Computed values

| Formula | Space group | Theory | Result |
|---|---|---|---|
| orthorhombic PbP₆N₁₂H₄ | Fmm2, no. 42 | r²SCAN+SOC | VB spin splitting 0.00 meV; conduction band spin-splitting energy 220 meV |
| trigonal Co₂Ca₃H₁₂ | P-3m1, no. 164 | r²SCAN+SOC | VB spin splitting 0.00 meV; linear spin-splitting coefficient for holes 0.00 eV Å; conduction band spin-splitting energy 0.00 meV; SOC-induced spin-splitting parameter α (conduction band) 0.00 eV Å |